| Crystal | Symmetry | Case | Method | Result |
|---|---|---|---|---|
| Sc$_{6}$AsPS$_{4}$ | Pmmn | (2+2) SL | r²SCAN | mean distance from P to its 6 nearest neighbours 2.604 Å |
| Ga$_{4}$AsPSb$_{2}$ | C2/m | (1+1) SL | GGA-PBEsol | mean distance from P to its 6 nearest neighbours 2.545 Å; mean distance from As to its 6 nearest neighbours 2.620 Å |